First-principles data

SevenNet-l3i5 (machine-learned potential) run on tetragonal Nb-Mo-Co compound Nb5Mo4Co (P4/mmm, No. 123) finished: bulk modulus = 217 GPa
DFT-PBEsol run on monoclinic Sr2LuInTe4 (strontium lutetium indium telluride) (P2/m, No. 10) finished: bulk modulus = 36 GPa